## monoclinic intermetallic SrAg3Ga2 (C2/m)
r²SCAN results
resistivity times mean free path along worst axis: 20.9 ×10⁻¹⁶ Ω m²